- Sr-substituted polar orthorhombic Hf₀.₅Zr₀.₅O₂ with Sr on 3.12% of cation sites and 1.56% of the O sites vacant to compensate it, (111) epitaxial film, biaxial strain of -1%, alloy modelled by one Zr₁₆Hf₁₅SrO₆₃ SQS, spatially uniform switching by oxygen transit through the metal planes, via Pbcm: DFT (LDA) (remark: the same calculation in r2SCAN+rVV10 missed its lab check; real films switch at far lower fields) intrinsic coercive field from the maximum slope of the switching path, forward 19.1 MV/cm, intrinsic coercive field for backward switching, from the steepest slope of the energy path 17.9 MV/cm
- (Ca, Si)-codoped w-AlN with Ca on 16.7% and Si on 16.7% of cation sites, biaxially strained (0%) (0001) film, single Al₃₂Ca₈Si₈N₄₈ SQS, coherent polarization reversal through the layered hexagonal phase: r2SCAN+rVV10 (remark: this method missed its lab check; real films switch at far lower fields) intrinsic coercive field from the maximum slope of the switching path, forward 41.9 MV/cm, intrinsic coercive field for backward switching, from the steepest slope of the energy path 43.7 MV/cm